Calculated properties

m-ZrO2, complex formed by O-site F and Zr-site Y (FO–YZr), charge -1, spin 1/2, on the O site with 3 Zr at a mean 2.09 Å, about C1 symmetry, nucleus: Zr with 7 O at 2.05 to 2.30 Å, 3.31 Å from the atom with the most spin; PBEsol on HSE06 geometries (remark: hardly checked against measurements for such a metal; the orbital term is left out, and may be large; the isotropic part lacks core polarization); ⁹¹Zr dipolar hyperfine term T (A∥ = a_iso + 2T) -2.19 MHz
HfZrO4 [Pc], Sc on Hf's site next to interstitial H, polar orthorhombic phase, Hf and Zr in alternate (001) planes, charge -1, spin 1/2, about C1 symmetry, nucleus: Zr with 7 O at 2.04 to 2.29 Å, 3.55 Å from the atom with the most spin; HSE06 hybrid DFT (remark: hardly checked against measurements for such a metal; this charge is never the stable one; the orbital term is left out, and may be large; the isotropic part lacks core polarization); ⁹¹Zr dipolar hyperfine term T (A∥ = a_iso + 2T) -0.62 MHz
o-HfO2 [Pca2_1], complex formed by Hf-site Zr and a missing O atom (ZrHf–VO), charge +1, spin 1/2, on the O site with 3 Hf at a mean 2.10 Å, about C1 symmetry, nucleus: Zr with 6 O at 2.11 to 2.21 Å, part of the defect and with the most spin; HSE06 hybrid DFT (remark: the electron may be partly the host's own; the isotropic part lacks core polarization); ⁹¹Zr dipolar hyperfine term T (A∥ = a_iso + 2T) -15.4 MHz
zircon-type ZrSiO4, O-site N (NO), charge +2, spin 1/2, about C1 symmetry, nucleus: Zr with 7 O at 2.02 to 2.45 Å and 1 N at 2.21 Å, 2.21 Å from the atom with the most spin; DD-PBE0 on HSE06 geometries (remark: a lower, rearranged state exists; the isotropic part lacks core polarization); ⁹¹Zr dipolar hyperfine term T (A∥ = a_iso + 2T) -0.71 MHz